* YRh2Zn10 [Fmmm, #69]: r2SCAN imaginary dielectric function ε2 (interband only) at 0.5 eV 123, imaginary dielectric function ε2 (interband only) at 0.75 eV 61, imaginary dielectric function ε2 (interband only) at 1 eV 46, imaginary dielectric function ε2 (interband only) at 1.25 eV 30, imaginary dielectric function ε2 (interband only) at 1.5 eV 20, imaginary dielectric function ε2 (interband only) at 2 eV 15
* Zr2Pt2Ge [P4/mbm]: r2SCAN number of electrons in occupied 4p states per Ge atom 2.9, occupied Ge 4p band centre relative to EF -3.37 eV